Simulation summary

Q: What does TASK give for an O vacancy with added H near the interface of amorphous ZrO2 on amorphous Al2O3 (5.2 Å into the amorphous Al2O3 from interface 1) (remark: one site in one model; the passivant doesn't stay bonded at the defect; a nearby site is lower; a lower state of another sort isn't counted; includes a wider rearrangement of the stack; its depth differs with its charge; the same calculation in HSE06 missed its lab check)?
A: The transition level above valence band of amorphous ZrO2 (+3/+1) is 1.95 eV.